Relaxed structures from a DFT study of N on O's site near the interface of Al2O3 on Al0.25Ga0.75N(0001)

They can include metastable forms and reference structures, such as a clean host or a free molecule. Learned potentials proposed many of the starting structures, and made any amorphous part.

A periodic cell (Al142Ga112H8N151O157, charge +1), relaxed in HSE06:
570
Lattice="11.037 11.47 0 -11.92 11.47 0 -0.3357 -0.4538 23.5157" pbc="T T T"
N -8.443 12.341 0.025
N 3.036 12.363 0.017
N -6.368 14.647 0.032
N 5.118 14.655 0.049
N 2.51 3.993 0.127
N -0.547 4.798 0.128
N -3.661 5.502 0.07
N 0.786 10.094 0.068
N 2.072 15.476 0.116
N -0.985 16.26 0.129
N -4.099 16.958 0.064
N 0.346 21.546 0.064
N 0.343 1.679 0.208
N 4.699 6.285 0.2
N -4.582 8.595 0.183
N 6.906 8.588 0.201
N -7.557 9.318 0.246
N -0.099 13.153 0.207
N -3.213 13.867 0.163
N 8.264 13.881 0.174
N 4.243 17.759 0.211
N 1.721 7.081 0.284
N -1.459 7.847 0.331
N 3.934 9.333 0.259
N -2.382 10.923 0.332
N 9.101 10.922 0.332
N -5.402 11.632 0.322
N 6.081 11.637 0.328
N 1.273 18.547 0.291
N -1.9 19.308 0.338
Al -6.765 12.921 0.732
Al 4.72 12.933 0.732
Ga -9.751 13.641 0.73
Ga 1.728 13.654 0.726
Ga -4.59 15.183 0.692
Ga 6.887 15.198 0.7
Ga -1.014 3.007 0.762
Ga 4.297 4.464 0.77
Ga 1.206 5.255 0.811
Ga -1.93 6.003 0.813
Ga -4.963 6.767 0.782
Al 3.474 7.575 0.847
Ga -8.93 10.613 0.766
Ga 2.552 10.628 0.761
Ga -0.538 11.339 0.811
Ga -1.458 14.47 0.764
Ga 3.862 15.933 0.777
Ga 0.766 16.723 0.816
Ga -2.368 17.466 0.818
Ga -5.398 18.232 0.787
Ga -0.976 22.804 0.808
Ga 0.339 8.352 0.852
Ga -2.835 9.094 0.901
Ga 8.652 9.097 0.908
Al -5.839 9.833 0.858
Al 5.652 9.838 0.868
Al -3.655 12.185 0.888
Al 7.83 12.193 0.888
Al 3.023 19.04 0.859
Ga -0.104 19.816 0.864
N -0.97 2.97 2.713
N 4.306 4.489 2.727
N -4.972 6.8 2.739
N 6.513 6.795 2.74
N 3.391 7.559 2.734
N -5.835 9.889 2.747
N -8.939 10.664 2.727
N 2.542 10.671 2.722
N -6.76 12.865 2.674
N 4.72 12.867 2.678
N -9.775 13.637 2.704
N 1.702 13.642 2.703
N -1.416 14.438 2.714
N -4.536 15.195 2.687
N 6.944 15.2 2.697
N 3.861 15.962 2.735
N 2.944 19.029 2.744
N 1.231 5.302 2.762
N -1.879 6.014 2.766
N 0.383 8.306 2.793
N -2.768 9.09 2.816
N 8.716 9.089 2.823
N 5.652 9.89 2.753
N -0.541 11.371 2.754
N 10.942 11.368 2.752
N -3.691 12.152 2.764
N 7.793 12.154 2.766
N 0.786 16.77 2.767
N -2.321 17.479 2.769
N -0.06 19.773 2.803
Ga 2.54 3.974 3.347
Ga 3.859 9.366 3.345
Al -5.43 11.651 3.338
Al 6.054 11.654 3.337
Al -8.487 12.398 3.338
Al 2.993 12.403 3.337
Ga -6.293 14.663 3.323
Ga 5.186 14.666 3.326
Ga 0.358 1.696 3.356
Ga -0.538 4.749 3.382
Ga -3.659 5.507 3.36
Ga 4.743 6.282 3.355
Al 1.674 7.044 3.374
Ga -1.421 7.807 3.381
Ga -4.539 8.579 3.405
Ga 6.945 8.577 3.407
Ga -7.623 9.363 3.355
Ga 0.8 10.114 3.394
Ga -2.326 10.888 3.391
Ga 9.157 10.89 3.394
Ga -0.084 13.167 3.358
Ga -3.197 13.944 3.356
Ga 8.285 13.949 3.353
Ga 2.098 15.446 3.353
Ga -0.981 16.214 3.387
Ga -4.1 16.97 3.362
Ga 4.299 17.753 3.362
Al 1.23 18.512 3.385
Ga -1.861 19.273 3.389
Ga 0.358 21.582 3.404
N -5.402 11.648 5.239
N 6.083 11.648 5.237
N 0.316 1.722 5.314
N -2.693 2.478 5.312
N 2.547 3.977 5.3
N -0.549 4.708 5.342
N -3.667 5.546 5.314
N -6.687 6.313 5.322
N 4.797 6.313 5.312
N 1.668 7.035 5.274
N -1.443 7.838 5.333
N -7.641 9.382 5.307
N 3.841 9.385 5.297
N 0.827 10.124 5.34
N -2.306 10.837 5.342
N 9.177 10.838 5.348
N -8.514 12.366 5.257
N 2.962 12.369 5.257
N -0.126 13.192 5.319
N -3.138 13.945 5.315
N -6.275 14.684 5.28
N 5.202 14.688 5.286
N 2.101 15.448 5.306
N -0.992 16.174 5.348
N -4.108 17.011 5.316
N 1.223 18.501 5.285
N -1.881 19.303 5.341
N -4.491 8.562 5.356
N 6.992 8.559 5.359
N -10.652 10.122 5.35
Ga 2.101 2.193 5.945
Al -0.97 2.96 5.943
Ga -4.059 3.735 5.913
Ga 4.323 4.506 5.894
Ga 1.226 5.253 5.95
Ga -1.872 6.026 5.92
Al -4.947 6.806 5.91
Al 6.533 6.803 5.911
Ga -8.053 7.58 5.928
Ga 3.432 7.58 5.914
Ga 0.35 8.325 5.932
Al -2.743 9.084 5.928
Al 8.741 9.084 5.93
Ga -5.846 9.867 5.911
Ga 5.635 9.867 5.905
Al -8.926 10.632 5.926
Al 2.553 10.629 5.916
Ga -3.634 12.147 5.917
Ga 7.849 12.152 5.916
Ga -6.744 12.901 5.901
Ga 4.739 12.898 5.892
Ga 1.659 13.666 5.949
Al -1.416 14.426 5.948
Ga -4.505 15.202 5.918
Ga 3.875 15.975 5.901
Ga -2.314 17.492 5.925
Ga -0.089 19.793 5.947
Ga -0.083 -0.08 5.96
Ga -0.53 11.384 5.954
Ga 0.781 16.722 5.959
N 4.286 4.497 7.838
N -4.934 6.809 7.799
N 6.547 6.805 7.801
N -2.715 9.1 7.825
N 8.772 9.097 7.828
N -8.9 10.613 7.827
N 2.579 10.604 7.817
N 4.736 12.913 7.842
N 3.829 15.965 7.85
N -0.037 -0.047 7.919
N 2.075 2.233 7.924
N -0.964 2.909 7.855
N -4.026 3.703 7.867
N 1.266 5.227 7.929
N -1.849 6.012 7.863
N -8.045 7.62 7.888
N 3.447 7.621 7.869
N 0.361 8.313 7.883
N -5.885 9.876 7.857
N 5.6 9.875 7.853
N -0.488 11.413 7.911
N -3.626 12.172 7.874
N 7.86 12.179 7.874
N -6.749 12.924 7.854
N 1.635 13.708 7.936
N -1.413 14.373 7.864
N -4.472 15.172 7.872
N 0.815 16.696 7.94
N -2.289 17.477 7.869
N -0.075 19.778 7.902
Ga -6.705 6.3 8.414
Ga 4.772 6.298 8.418
Ga -4.506 8.622 8.433
Ga 6.976 8.619 8.426
Al -3.169 13.912 8.449
Ga -6.277 14.71 8.448
Ga 5.202 14.703 8.423
Al 0.349 1.698 8.536
Al -2.712 2.451 8.452
Al 2.589 3.974 8.483
Ga -0.557 4.721 8.504
Ga -3.624 5.525 8.466
Ga 1.693 7.053 8.505
Ga -1.408 7.794 8.499
Al -7.611 9.384 8.466
Al 3.873 9.377 8.459
Ga -10.653 10.094 8.535
Ga 0.822 10.091 8.526
Ga -2.274 10.888 8.494
Ga 9.213 10.893 8.481
Ga -5.409 11.664 8.489
Ga 6.081 11.659 8.485
Ga -8.51 12.398 8.511
Ga 2.975 12.386 8.486
Al -0.096 13.152 8.52
Al 2.13 15.456 8.508
Ga -1 16.186 8.514
Ga -4.065 16.992 8.47
Ga 1.245 18.508 8.54
Ga -1.846 19.256 8.505
N -2.672 2.472 10.336
N -6.684 6.279 10.333
N 4.795 6.281 10.343
N -3.145 13.924 10.333
N 2.681 3.989 10.398
N -3.649 5.539 10.417
N -1.397 7.762 10.448
N -4.522 8.709 10.368
N 6.969 8.703 10.361
N -7.606 9.427 10.361
N 3.882 9.414 10.357
N -2.245 10.89 10.445
N 9.249 10.894 10.425
N -5.444 11.682 10.444
N 6.056 11.67 10.445
N 5.188 14.732 10.356
N -6.283 14.752 10.394
N -4.086 17.01 10.423
N 0.336 1.698 10.49
N -0.58 4.704 10.478
N 1.718 7.031 10.482
N -10.603 10.043 10.502
N 0.874 10.041 10.494
N -8.525 12.374 10.487
N 2.962 12.353 10.455
N -0.105 13.138 10.464
N 2.201 15.481 10.458
N -1.041 16.15 10.49
N 1.268 18.472 10.543
N -1.831 19.213 10.458
Ga -4.047 3.714 10.907
Ga 1.256 5.204 10.894
Ga -4.481 15.191 10.928
Al -0.995 2.939 11.044
Al 4.41 4.567 11.003
Ga -4.948 6.878 10.959
Ga 6.531 6.876 10.952
Ga -7.951 7.611 10.954
Ga 3.519 7.602 10.967
Ga -2.71 9.111 10.992
Ga 8.784 9.118 10.957
Al -5.866 9.923 10.979
Al 5.623 9.909 10.976
Ga 7.872 12.159 11.047
Ga -6.765 12.99 11.022
Ga 4.723 12.97 10.991
Ga 1.679 13.679 11.001
Al -1.455 14.361 10.985
Al 3.984 16.027 10.969
Ga 0.753 16.666 11.018
Ga 2.114 2.241 11.07
Ga 0.361 8.254 11.138
Al -8.901 10.612 11.113
Al 2.58 10.596 11.093
Ga -3.633 12.147 11.064
Ga -1.92 6.013 11.168
Ga -11.947 11.311 11.153
Ga -0.477 11.28 11.169
Ga -2.368 17.472 11.193
Ga -0.082 19.728 11.154
H -3.656 12.152 12.605
H 7.915 12.167 12.587
O 1.185 4.992 12.726
O -4.816 7.385 12.719
O 6.657 7.379 12.712
O -7.462 7.55 12.724
O 5.37 9.913 12.719
O -6.092 9.979 12.725
O 6.948 14.81 12.737
O 4.432 16.214 12.719
O 3.921 7.498 12.768
O -2.353 8.976 12.811
O 4.364 13.459 12.811
O -1.473 14.279 12.794
O -4.476 14.924 12.795
O -7.154 16.237 12.784
O -2.76 20.47 12.776
O -1.029 2.974 12.874
O -8.848 10.815 12.907
O 2.627 10.789 12.891
O -7.09 13.524 12.854
O 1.516 13.864 12.944
O 0.333 16.467 12.907
O 1.944 2.444 13.006
O -2.441 6.124 13.006
O 0.272 7.882 13.049
O -0.201 10.744 12.984
O -11.662 10.808 12.964
O -2.905 17.584 13.05
O -0.167 19.371 13.073
Al -3.706 19.209 13.516
Al -3.262 7.67 13.554
Al 0.1 14.794 13.563
Al 5.316 14.812 13.608
Al -6.142 14.893 13.649
Al 0.553 3.561 13.679
Al 5.373 8.309 13.693
Al -6.073 8.381 13.691
Al 3.784 17.56 13.686
Al -2.678 2.843 13.754
Al 4.026 6.073 13.798
Al 0.856 6.373 13.787
Al 4.202 10.73 13.822
Al -7.273 10.788 13.835
Al -3.04 14.407 13.79
Al -0.859 9.206 13.934
Al 2.97 13.576 13.939
Al 0.519 17.94 13.893
Al -1.258 20.78 13.882
Al -8.512 13.639 13.975
Al 1.186 11.146 14.174
Al -10.295 11.194 14.202
O 2.202 17.542 14.42
O -0.347 5.358 14.597
O 8.286 12.746 14.627
O -3.139 12.831 14.636
O 2.442 6.174 14.651
O -4.45 8.614 14.74
Al -2.129 5.711 14.793
O 6.996 8.573 14.753
O -6.314 11.931 14.815
O 5.138 11.867 14.809
O 3.759 14.931 14.81
O -6.283 6.847 14.891
O 5.154 6.794 14.905
O 4.274 9.308 14.861
O -7.187 9.356 14.86
O -7.645 14.95 14.906
O -2.253 15.6 14.892
Al -2.854 17.262 14.887
O -2.437 3.966 15.047
O -1.857 7.614 14.986
O 9.487 10.203 15.037
O 2.696 12.136 14.973
O -8.756 12.162 14.98
O 0.055 12.306 15.035
O -2.47 19.025 14.984
O 0.471 0.817 15.091
O 0.766 9.664 15.124
O -1.958 10.221 15.098
O 6.294 14.367 15.076
O -5.005 14.457 15.097
O 0.28 21.143 15.084
Al -1.692 11.933 15.232
Al 9.754 11.912 15.278
O 0.277 14.846 15.3
O 0.88 3.37 15.419
Al 6.646 12.536 15.434
Al -4.794 12.572 15.432
O -3.932 5.871 15.547
O -4.505 17.155 15.634
Al -3.42 9.576 15.835
N 0.105 17.616 15.761
Al 8.083 9.508 15.866
Al -4.919 7.289 16.007
Al 6.53 7.258 16.029
Al -3.976 4.149 16.168
Al -0.879 16.005 16.158
Al 1.954 17.767 16.167
Al -0.11 4.76 16.333
Al 4.104 12.217 16.349
Al 2.348 6.376 16.418
O 7.326 10.985 16.422
O -4.161 11.051 16.394
Al -7.372 12.23 16.359
Al -4.675 15.558 16.447
Al -7.487 9.014 16.531
Al 4.04 9.035 16.549
Al 3.885 15.313 16.544
O -0.371 18.734 16.526
Al 0.555 1.945 16.579
Al 0.133 13.401 16.551
O 2.073 19.485 16.623
O 2.521 8.119 16.722
Al -7.672 15.308 16.654
Al 0.358 20.424 16.706
O -1.16 1.296 16.793
O -1.723 5.703 16.824
O 0.726 6.192 16.842
Al 0.994 9.121 16.776
O -1.573 12.752 16.769
O -2.231 17.149 16.813
Al -1.811 7.482 16.902
Al -2.187 18.985 16.947
O -3.465 8.207 16.972
O 5.735 12.783 17.023
O -5.724 12.857 17.019
O -3.953 19.569 16.976
O 3.376 13.722 17.124
O 5.293 7.931 17.23
O -6.157 7.975 17.201
O -8.126 13.698 17.178
O 5.452 15.883 17.196
O 2.707 16.548 17.181
O 3.209 5.122 17.308
O -0.67 8.8 17.299
O -7.515 10.661 17.287
O 3.952 10.661 17.293
O -1.405 20.593 17.328
O -6.127 15.829 17.392
O -0.638 14.89 17.527
O -0.206 3.431 17.555
O -3.414 15.142 17.619
O -3.003 3.722 17.657
Al -1.884 2.403 17.947
Al 6.741 11.737 17.929
Al -4.753 11.763 17.923
O -10.426 12.799 18.033
O 1.068 12.798 17.983
Al -2.3 13.82 17.956
O -10.006 9.735 18.282
O 1.562 9.812 18.367
Al -2.419 5.259 18.551
O -3.425 12.571 18.648
Al -2.857 16.742 18.562
O 8.03 12.602 18.651
Al 2.83 13.71 18.809
O -2.213 18.553 18.843
O -1.765 7.147 18.86
Al -6.443 7.585 18.905
Al -8.714 13.669 18.852
Al 5.043 7.591 18.956
Al -1.215 9.21 18.975
Al 5.418 16.018 19.017
Al -1.686 20.811 19.033
O -5.581 10.715 19.076
O 5.877 10.72 19.092
Al -10.408 11.34 19.079
Al 1.07 11.392 19.103
O 2.074 3.595 19.229
O -7.785 8.722 19.211
O -2.809 10.025 19.223
Al -7.399 10.551 19.201
Al 4.061 10.576 19.212
O -0.643 10.927 19.182
O 1.649 15.066 19.189
Al -6.111 16.014 19.234
Al 2.432 16.706 19.19
O 4.149 17.384 19.209
O 1.135 18.016 19.195
Al 0.244 3.392 19.348
Al 2.871 5.23 19.27
O 4.589 5.937 19.342
O 3.721 8.739 19.271
O 8.634 10.09 19.316
Al -0.176 14.848 19.335
O -1.094 22.475 19.308
O 1.648 6.575 19.367
O -0.975 2.122 19.497
O -0.861 4.872 19.49
Al 1.924 8.378 19.538
O -8.55 11.945 19.464
O 2.938 12.004 19.47
O -1.358 13.53 19.471
O 4.333 14.663 19.519
O -1.296 16.309 19.472
Al 1.447 19.827 19.463
O -3.987 5.132 19.558
Al -2.081 11.853 19.582
Al 9.367 11.93 19.618
O -7.195 14.623 19.599
O -4.405 16.564 19.565
Al -0.214 6.592 19.707
Al -4.387 9.6 19.721
Al -0.691 18.057 19.711
O -5.033 8.021 19.799
O 6.466 8.028 19.825
Al 7.059 9.63 19.773
O -0.379 19.904 19.945
O 0.101 8.444 19.966
O -10.319 11.055 21.024
O 1.125 11.133 21.021
O 2.552 16.547 21.139
O 0.512 3.547 21.227
O 3.011 5.028 21.192
O -7.51 10.492 21.184
O 3.96 10.538 21.191
O -5.227 13.476 21.234
O 6.251 13.492 21.234
O 0.089 15.014 21.209
O -9.46 8.513 21.303
O -2.65 12 21.297
O 8.813 12.029 21.334
O 2.028 8.594 21.354
O -8.577 13.631 21.437
O 2.943 13.69 21.422
Al 4.761 14.337 21.417
O -6.148 16.153 21.364
O 5.306 16.165 21.412
O -2.577 3.789 21.485
Al -3.928 5.054 21.508
O -0.697 6.296 21.465
O -4.267 9.671 21.491
O 7.186 9.682 21.538
Al -6.741 14.282 21.453
O -3 15.23 21.481
Al -4.339 16.51 21.53
O -1.148 17.748 21.46
O -3.494 6.848 21.599
O -6.689 7.542 21.585
O 4.796 7.56 21.611
O -1.481 9.2 21.63
Al 0.454 9.525 21.634
Al -8.76 11.802 21.559
Al 2.722 11.855 21.552
O -3.932 18.308 21.608
O -1.931 20.658 21.632
Al 0.019 20.953 21.629
Al -0.919 4.477 21.733
Al 1.781 15.046 21.747
Al -1.347 15.926 21.738
Al 2.203 3.54 21.761
Al 4.436 5.815 21.849
Al -4.891 7.991 21.752
Al 6.595 7.991 21.777
Al -3.612 13.504 21.788
Al 7.859 13.534 21.802
Al -7.852 8.89 21.892
Al 3.649 8.932 21.909
Al 3.98 17.282 21.864
Al -1.885 7.465 22.022
Al -2.759 10.392 22.029
Al 8.718 10.401 22.025
Al -2.327 18.928 22.032
H -0.004 1.206 22.704
H -0.441 12.676 22.704
H 1.354 6.649 22.781
H -5.708 11.153 22.814
H 5.777 11.16 22.82
H 0.914 18.12 22.788
